PBEsol gives the band of the bend of OH bonded to Ge (mixed with the rock of CH3 bonded to N; one mode per cell) at the reacting site after the step O-H* + Hf(NMe2)4 → O-Hf(NMe2)3* + HNMe2 on Ge(100)-(2×1), with one OH and one H on each dimer, and every OH on the same side of the row (1.3 nm² cell) (remark: not checked against measurements; the product may have lower forms; rough, from few k-points) an infrared intensity (per cell, summed over both in-plane directions) of 50 km/mol. optB88-vdW//rev-vdW-DF2 gives the reaction CH3N(CH3)CH2C(CH3)(O)O* + O* → CH3N(CH2)CH2C(CH3)(O)O* + OH* on Cu(111) (remark: the same calculation in rev-vdW-DF2 missed its lab check) an activation barrier from the separately adsorbed reactants of 1.04 eV. BEEF-vdW on rescaled rev-vdW-DF2 geometries gives Ti_Al in Al<sub>3</sub>Ta(110) (Al termination, depth 4.0 Å) (remark: the same calculation in rev-vdW-DF2 missed its lab check on pure metals) a substitution energy (Ti taken from solid Ti, Al returned to solid Al) of 0.29 eV. B2GP-PLYP-D3(BJ)//ωB97X-D3(BJ) predicts that gaseous NiBr (name: nickel monobromide) (remark: not checked against measurements; the double hybrid and the other functionals disagree; a ground state's spin is unsure; an electronic state is unsure; not a one-electron transition, so may not be a spectrum's first strong band) has an anion vertical detachment energy of 0.87 eV. r2SCAN gives an interstitial O2 molecule in amorphous In-Ga-Zn oxide (In:Ga:Zn = 3:2:1) (at a site beside a void where it rests at charge 0 as a triplet O2 molecule, with O bonded to Zn at 2.36 Å, and O bonded to no metal, Fermi level at the conduction band minimum, against O2 gas) (remark: a learned potential made the glass; not checked against measurements, and a related check on crystals missed; without dispersion; one site in one model) a formation energy (charge 0) of 0.85 eV, a formation energy (charge -1) of 0.54 eV and a formation energy (charge -2) of 0.19 eV. HSE06 predicts that F_O in the TiN(001)/m-HfO<sub>2</sub>(010)/TiN(001) stack with 7.5 excess O per nm² (interface 1, m-HfO<sub>2</sub> side, 10.0 Å from the electrode's surface plane, site bonded to 3 Hf, 9.4×10¹³ /cm²) (remark: one site in one model) has a charge state at the electrode's Fermi level of 1 e, a number of Bader electrons that the electrode gains from the defect of 0.38, a length of the F atom's shortest bond, to Hf of 2.16 Å and a Bader charge of the F atom of -0.82 e. r²SCAN ΔSCF predicts that the nearest metal to an H on metal at an O vacancy holding one H (charge +1) in amorphous Ga-Zn mixed oxide with a molar Ga-to-Zn ratio of 2:1 (remark: not checked against measurements; a learned potential made the glass; some sites include a lasting rearrangement of the glass) has a scatter (1σ) of the core-level Ga 2p binding-energy shift (over 6 sites where that is Ga) of 0.47 eV. r²SCAN on HSE06 geometries gives La on Zr's site in monoclinic ZrO2 (P21/c) (charge 0, spin 1/2, about C1 symmetry, nucleus: Zr with 7 O at 2.06 to 2.26 Å, 6.83 Å from the atom with the most spin) (remark: a lower, rearranged state exists; the isotropic part lacks core polarization; in a test radical the isotropic part was over 25% off the all-electron value) an axial ⁹¹Zr hyperfine coupling b (A∥ = a + 2b) of -0.41 MHz. r²SCAN+SOC + Boltzmann transport predicts that tetragonal Nb<sub>3</sub>Be<sub>2</sub> (P4/mbm, tetragonal) (remark: the same calculation in r2SCAN missed its lab check; the mean free path is too short for Boltzmann transport to be reliable) has a phonon-limited resistivity at 373 K (along a) of 65.0 μΩ cm, a phonon-limited resistivity at 373 K (along c) of 38.0 μΩ cm and a phonon-limited resistivity at 373 K (averaged over directions) of 52.5 μΩ cm. PBEsol gives polar orthorhombic (Pca21) ZrO2 with Al on 6.25% of the cation sites, Ce on 3.12% of the cation sites and compensating vacancies on 1.56% of the O sites (stress-free, one quasi-random Zr29Al2CeO63 cell, uniform polarization reversal with the polar and spacer layers swapping roles) (remark: the same calculation in r2SCAN+rVV10 missed its lab check; real films switch at far lower fields) an intrinsic coercive field from the path's steepest slope (forward) of 6.2 MV/cm and an intrinsic coercive field from the path's steepest slope (backward) of 5.2 MV/cm. LC-ωPBE-D3(BJ)/SMD//B3LYP-D4 gives the aqueous-phase hydrolysis of the Si-N linkage by water in the Si(NH<sub>2</sub>)<sub>3</sub>-N(CH<sub>3</sub>)<sub>2</sub> cluster representing SiCN (associative mechanism, in pure water, 3 extra water molecules treated explicitly) (remark: this method missed its lab check) a Gibbs energy of the reactant complex relative to the separated reactants (25 °C) of 2.0 kJ/mol, a Gibbs energy of the first transition state relative to the separated reactants (Si-O forms, 25 °C) of 50.9 kJ/mol, a Gibbs energy of the intermediate relative to the separated reactants (adduct, 25 °C) of -12.3 kJ/mol, a Gibbs energy of the second transition state relative to the separated reactants (Si-N breaks, 25 °C) of -7.6 kJ/mol and a Gibbs energy of the product complex relative to the separated reactants (25 °C) of -47.6 kJ/mol. PBEsol gives polar Pca2₁ ZrO<sub>2</sub> containing Gd on 6.25% of cation sites together with compensating O-site vacancies on 1.56% of O sites ((001)-oriented film at +1% epitaxial strain, biaxial, one Zr<sub>30</sub>Gd<sub>2</sub>O<sub>63</sub> special quasirandom structure, uniform switching in which polar layers become spacers and vice versa) (remark: not checked against measurements) a switching barrier of 22.8 meV per formula unit, an energy of the reversed state relative to the start, with the dopants left in place of 2.9 meV per formula unit and a spontaneous polarization (half the charge switched along c) of 44.9 μC/cm². r²SCAN+rVV10 gives monoclinic (P21/c) HfO2 with Tm on 12.5% of the cation sites and compensating vacancies on 3.12% of the O sites (stress-free, one quasi-random Hf28Tm4O62 cell) (remark: not checked against measurements) a Hill bulk modulus of 192 GPa and a Hill shear modulus of 94 GPa. HSE06 ΔSCF on r²SCAN+rVV10 geometries gives an S atom (in CH3O3S; bonded to 3 O and C) of reacted MeSO3H (split into CH3O3S (on Al) and H (on O)) on a-Al<sub>2</sub>O<sub>3</sub> (7.2 OH/nm²) (coverage = 0.90/nm2) (remark: its lab check passed, but had no case like this; one small patch, and a learned potential made the glass; the surface is metastable, as it has a lower form; other products may be lower) a core-level S 2p3/2 binding energy (from the vacuum level of the adsorbate-free surface, calibrated to one measured line) of 174.18 eV. r²SCAN+rVV10//rev-vdW-DF2 gives the reaction Ni(acac)* + O* → Ni(CH3C(O)CHC(CH2)O)* + OH* on Ni(111) (acac: acetylacetonate) (remark: the same calculation in rev-vdW-DF2 missed its lab check; the barrier may be too low, as DFT didn't follow the whole path) an activation barrier from the separately adsorbed reactants of 0.64 eV. rev-vdW-DF2 predicts that the band of the Si-O stretch of OH bonded to Si (mixed with the motion of the slab's own bonds; bend of OH bonded to Si; the higher in wavenumber of 2 such; 3 modes per cell) at the reacting site after the step O-H* + O-MoCl4* → (O)2MoCl3* + HCl (earlier: MoCl5 binds at O-H and loses Cl as HCl) on amorphous SiO<sub>2</sub> with a surface OH density of 4.1 nm⁻² (1.5 nm² per periodic cell) (remark: one small patch, and a learned potential made the glass; the product may have lower forms) has a mean length of the stretching bonds of 1.624 Å.